Formula  Case  Method  Remark  Loss of infrared intensity per cell, expressed as that of a single line of equal height [km/mol]
amorphous SiO2 with 4.1 OH/nm²  loss peak (mostly the symmetric C-H stretch of CH3 bonded to N) in the infrared difference spectrum (after less before, reacting groups only, field normal to the surface, 20 cm-1 line width) of the step O-H* + O-SiMe2(NMe2)* → (O)2SiMe2* + HNMe2 (earlier: SiMe2(NMe2)2 binds at O-H and loses NMe2 as HNMe2), cell area 1.5 nm²  r2SCAN+rVV10  not checked against measurements; one small patch, and a learned potential made the glass; the product may have lower forms  83
otherwise H-covered 4H-SiC(0001)  loss peak (mostly the Si-H stretch of SiH bonded to three C) in the infrared difference spectrum (after less before, reacting groups only, field normal to the surface, 20 cm-1 line width) of the step Cl* + H* → HCl(g) (at two neighbouring top atoms (Si-Cl and Si-H)), 1.0 nm² cell  r2SCAN+rVV10  not checked against measurements; the product may have lower forms  13
β-Si3N4(0001) with 6.0 NH2 and 6.0 NH per nm²  loss peak (mostly the antisymmetric N-H stretch of weakly hydrogen-bonded NH2 bonded to Si) in the infrared difference spectrum (after less before, reacting groups only, field normal to the surface, 20 cm-1 line width) of the step N-H* + SiMe3Cl → N-SiMe2Cl* + CH4, 1.5 nm² cell  r2SCAN+rVV10  not checked against measurements; the product may have lower forms  5.8
otherwise H-covered Si(110)  loss peak (mostly the Si-H stretch of SiH bonded to three Si) in the infrared difference spectrum (after less before, reacting groups only, field normal to the surface, 20 cm-1 line width) of the step Cl* + H* → HCl(g) (at two bonded surface atoms (Ge-Cl and Ge-H)), 1.3 nm² cell  r2SCAN+rVV10  not checked against measurements; this method's intensities are noisy on Si and Ge, and weak ones by twofold or more; the product may have lower forms  13